Calculated properties

crystal; symmetry; system; functional; result
WMo; Cmmm; -; PBE+rVV10L; mean density of states in a window of roughly ±0.2 eV centred on E_F 0.534 states/eV per atom
hexagonal VHI; P63/mmc, hexagonal; -; DFT-LDA; "mean density of states in a window of roughly ±0.2 eV centred on E_F 1.254 states/eV per atom; spin polarisation near the Fermi level 100 %; largest single-site spin moment (m_max) 2.544 Bohr magnetons"
monoclinic Pt3PdGe4; Pm, monoclinic; ε_[010] = +1%, uniaxial; GGA-PBE; "mean density of states in a window of roughly ±0.2 eV centred on E_F 0.278 states/eV per atom; strain energy E_s 0.629 meV atom⁻¹; σ_uniaxial (tensile > 0) 1.088 GPa"
NbTi3Si3Ge; Pm; +2% uniaxial strain along [100]; GGA-PBEsol; "mean density of states in a window of roughly ±0.2 eV centred on E_F 0.602 states/eV per atom; strain energy E_s 2.305 meV atom⁻¹; σ_uniaxial (tensile > 0) 2.374 GPa"